Within r2SCAN meta-GGA, the La$_{3}$Si$_{2}$(001) surface (P4/mbm) (outermost layer LaSi$_{2}$, subsurface 2 La and, on the other side, outermost layer 2 La, subsurface LaSi$_{2}$) is found to have an average surface energy of the two slab faces of 1.01 J/m² and an isotropic part of the mean tensile surface stress of 1.5 N/m.

the defect chalcopyrite Ga$_{2}$ZnS$_{4}$(110) surface (outermost layer a half-occupied layer of GaS$_{2}$, subsurface ZnGaS$_{2}$) was studied in r2SCAN meta-GGA, where its average surface energy of the two slab faces equals 0.69 J/m², its energy of occupied surface states above the valence band maximum equals 0.92 eV and its isotropic part of the mean tensile surface stress equals 0.0 N/m.

Within r2SCAN meta-GGA, the C36 Zn$_{2}$Hf(10$\bar{1}$0) surface (outermost layer Hf$_{4}$Zn$_{2}$, subsurface 2 Zn and, on the other side, outermost layer 2 Zn, subsurface Hf$_{2}$Zn$_{3}$) is found to have an average surface energy of the two slab faces of 1.81 J/m² and an isotropic part of the mean tensile surface stress of 1.5 N/m.

Within r2SCAN meta-GGA, the (010) surface of Ba2YCu3O7 (Pmmm) (ending in Ba2YO3 over Cu3O4 and, on the other side, ending in Cu3O4 over Ba2YO3) is found to have an average surface energy of the two slab faces of 1.14 J/m² and an isotropic part of the mean tensile surface stress of 2.4 N/m.

the quadruple perovskite V$_{4}$Pd$_{3}$CaO$_{12}$(211) surface (outermost layer O, subsurface O and, on the other side, outermost layer O, subsurface O and O) was studied in r2SCAN meta-GGA, where its average surface energy of the two slab faces equals 0.87 J/m² and its isotropic part of the mean tensile surface stress equals -0.6 N/m.

Within r2SCAN+rVV10, the BaAs$_{2}$(001) surface (Pc) (outermost layer As, subsurface As and BaAs) is found to have an average surface energy of the two slab faces of 0.63 J/m² and an isotropic part of the mean tensile surface stress of 0.9 N/m.

the HgAg$_{2}$GeTe$_{4}$(112) surface (I$\bar{4}$) (outermost layer Te, subsurface Ag$_{2}$HgGe and, on the other side, outermost layer 3 Te, subsurface Ag$_{2}$HgGe) was studied in r2SCAN+rVV10, where its average surface energy of the two slab faces equals 0.46 J/m² and its isotropic part of the mean tensile surface stress equals 0.0 N/m.

Within r2SCAN meta-GGA, the PdNi$_{7}$Si$_{8}$(010) surface (P$\bar{1}$) (outermost layer Si, subsurface Ni and Ni and, on the other side, outermost layer Ni, subsurface Si, Si, Ni, Si and Pd) is found to have an average surface energy of the two slab faces of 1.84 J/m² and an isotropic part of the mean tensile surface stress of 2.1 N/m.

The (11-21) surface of UCoGa (P-62m) (ending in CoGa over U and, on the other side, ending in 2 Co over 2 U) was studied in r2SCAN meta-GGA, where its average surface energy of the two slab faces equals 1.50 J/m² and its isotropic part of the mean tensile surface stress equals 1.3 N/m.

Within r2SCAN meta-GGA, the Mn(211) surface (I$\bar{4}$3m) (outermost layer 5 Mn (out of 6 Mn), subsurface 2 Mn and, on the other side, outermost layer Mn (out of 6 Mn), subsurface Mn) is found to have an average surface energy of the two slab faces of 1.62 J/m² and an isotropic part of the mean tensile surface stress of 1.6 N/m.

Within r2SCAN meta-GGA, the RhTi$_{2}$(001) surface (I4/mmm) (outermost layer Rh, subsurface Ti and, on the other side, outermost layer Ti, subsurface Ti) is found to have an average surface energy of the two slab faces of 2.51 J/m² and an isotropic part of the mean tensile surface stress of 1.1 N/m.

Within r2SCAN meta-GGA, the Ni$_{2}$GeSi(011) surface (Pmc2$_{1}$) (outermost layer a half-occupied layer of Ge, subsurface Ge and 2 Ni and, on the other side, outermost layer a half-occupied layer of Ge, subsurface Si) is found to have an average surface energy of the two slab faces of 1.73 J/m² and an isotropic part of the mean tensile surface stress of 2.1 N/m.

The (001) surface of Ca13Al14 (C2/m) (ending in half a plane of Ca over Al) was studied in r2SCAN meta-GGA, where its average surface energy of the two slab faces equals 0.89 J/m² and its isotropic part of the mean tensile surface stress equals 0.5 N/m.

Within r2SCAN meta-GGA, the Al$_{3}$ScN$_{4}$(11$\bar{1}$) surface (Cm) (outermost layer Al$_{2}$N$_{2}$, subsurface ScAlN$_{2}$ and, on the other side, outermost layer ScAlN$_{2}$, subsurface Al$_{2}$N$_{2}$) is found to have an average surface energy of the two slab faces of 1.86 J/m², an energy of occupied surface states above the valence band maximum of 0.67 eV, an E$_{CBM}$ − E$_{SS}$ (lowest unoccupied surface state) of 1.54 eV and an isotropic part of the mean tensile surface stress of -0.6 N/m.

Within r2SCAN+rVV10, the Ca$_{8}$Sb$_{5}$Te(301) surface (I$\bar{4}$) (outermost layer Ca, subsurface Sb and, on the other side, outermost layer CaSbTe, subsurface 2 Ca) is found to have an average surface energy of the two slab faces of 0.81 J/m² and an isotropic part of the mean tensile surface stress of 0.4 N/m.

Within r2SCAN meta-GGA, the BiInPd$_{2}$Ti$_{2}$(211) surface (I$\bar{4}$2d) (outermost layer Pd, subsurface TiBi and Pd and, on the other side, outermost layer TiIn, subsurface Pd and TiIn) is found to have an average surface energy of the two slab faces of 1.34 J/m² and an isotropic part of the mean tensile surface stress of 0.5 N/m.